Calculations on alpha-quartz silica in P3221 with rigid-ion Morse (force field) yield a total-energy difference E − E_P212121 of -58.12 meV atom⁻¹.